DFT results

Compound  Space group  System  Theory  Result
Co₂CuFeLa₄Ge₈  Cm, no. 8  under 7.5 GPa  DFT-r2SCAN  longest distance from Ge to its first shell of neighbours 2.532 Å; change in volume -6.352 %
AlPtLaGe  Cmcm, no. 63  under uniaxial strain of -1% in the [010] direction  DFT-r2SCAN  longest distance from Ge to its first shell of neighbours 2.569 Å; mean transverse strain 0.403 %
PdGeS  Pca2₁, no. 29  (010) plane strained biaxially by -0.75%  DFT-HSE06  longest distance from Ge to its first shell of neighbours 2.461 Å; strain normal to the (010) plane 0.404 %
Ni₇CoSi₂Ge₂  Pm, no. 6  (010) plane strained biaxially by +2%  DFT-r2SCAN  longest distance from Ge to its first shell of neighbours 2.881 Å; strain normal to the (010) plane -2.039 %